First-principles data

Task: estimate the DFT (PBEsol) result for a neutral Ge-site vacancy (site 2 of 2) in Si3CGe2 (space group P3m1) (24 atoms per supercell).
Answer: average nearest-neighbor outward relaxation at the defect site -0.511 Å and maximum atomic displacement in the host lattice 0.576 Å

Task: estimate the r2SCAN meta-GGA result for neutral antisite Pd on the Cu sublattice in CsCl-type CuPd (32 atoms per supercell).
Answer: average nearest-neighbor outward relaxation at the defect site 0.059 Å and maximum atomic displacement in the host lattice 0.059 Å

Task: estimate the r2SCAN meta-GGA result for neutral antisite In on the Al sublattice (next to 2 As, 2 P and 2 Sb) in InAl3PAs2Sb (space group Amm2) (32 atoms per supercell).
Answer: average nearest-neighbor outward relaxation at the defect site 0.137 Å and maximum atomic displacement in the host lattice 0.174 Å

Q: What does DFT (PBEsol) give for a neutral N-site vacancy (site 1 of 2) in beta-germanium nitride (28 atoms per supercell)?
A: The average nearest-neighbor outward relaxation at the defect site is -0.116 Å and the maximum atomic displacement in the host lattice is 0.118 Å.

Task: estimate the DFT (PBE) result for neutral antisite Cr on the Ni sublattice in Ti4CrFe2Ni intermetallic (space group R3m) (32 atoms per supercell).
Answer: average nearest-neighbor outward relaxation at the defect site -0.001 Å and maximum atomic displacement in the host lattice 0.012 Å

Q: What does r2SCAN meta-GGA give for a neutral O-site vacancy in spinel sodium molybdate (28 atoms per supercell)?
A: The average nearest-neighbor outward relaxation at the defect site is 0.335 Å and the maximum atomic displacement in the host lattice is 0.336 Å.

Task: estimate the DFT (PBEsol) result for a neutral Br-site vacancy in rhombohedral perovskite cesium germanium bromide (35 atoms per supercell).
Answer: average nearest-neighbor outward relaxation at the defect site 0.015 Å and maximum atomic displacement in the host lattice 0.245 Å

Q: What does DFT (PBE) give for neutral antisite Mn on the Co sublattice in manganese cobalt fluoride (MnCoF4) (space group Cmm2) (24 atoms per supercell)?
A: The average nearest-neighbor outward relaxation at the defect site is 0.048 Å and the maximum atomic displacement in the host lattice is 0.051 Å.

Task: estimate the PBE+D3(BJ) result for a neutral Te vacancy (site 2 of 6) in Bi5SbTe9 (space group Cm) (30-atom cell).
Answer: average nearest-neighbor outward relaxation at the defect site -0.149 Å and maximum atomic displacement in the host lattice 0.448 Å

Task: estimate the DFT (PBEsol) result for a neutral Hf vacancy in HfZr2N3 (space group P-3m1) (24-atom cell).
Answer: average nearest-neighbor outward relaxation at the defect site 0.107 Å and maximum atomic displacement in the host lattice 0.107 Å

Q: What does DFT (PBEsol) give for a neutral Si-on-C antisite (site 2 of 3) in 6H-SiC (space group P63mc) (48-atom cell)?
A: The average nearest-neighbor outward relaxation at the defect site is 0.229 Å and the maximum atomic displacement in the host lattice is 0.316 Å.

Task: estimate the DFT (PBEsol) result for a neutral Na-site vacancy in NaFeO2 (sodium ferrite) (space group C2/m) (32 atoms per supercell).
Answer: average nearest-neighbor outward relaxation at the defect site 0.125 Å and maximum atomic displacement in the host lattice 0.219 Å

Task: estimate the DFT (PBE) result for a neutral Ba-site vacancy in BaZrO3 (barium zirconate) (space group P4/mmm) ((001)-oriented, in-plane biaxial strain of +1.5%, supercell size 30 atoms).
Answer: average nearest-neighbor outward relaxation at the defect site 0.106 Å and maximum atomic displacement in the host lattice 0.124 Å

Task: estimate the DFT-LDA result for a neutral Ag-on-Au antisite in AuAg3 (space group Cmmm) (32-atom cell).
Answer: average nearest-neighbor outward relaxation at the defect site -0.005 Å and maximum atomic displacement in the host lattice 0.010 Å

Task: estimate the DFT (PBE) result for a neutral K-site vacancy in potassium ruthenium molybdenum oxide (K2RuMoO6) (space group P4/mmm) (30 atoms per supercell).
Answer: average nearest-neighbor outward relaxation at the defect site -0.001 Å and maximum atomic displacement in the host lattice 0.040 Å

Task: estimate the DFT (PBEsol) result for a neutral C-site vacancy in CaCN2 (calcium cyanamide) (space group C2/m) ((0001)-oriented, in-plane biaxial strain of -0.5%, supercell size 32 atoms).
Answer: average nearest-neighbor outward relaxation at the defect site -0.597 Å and maximum atomic displacement in the host lattice 0.597 Å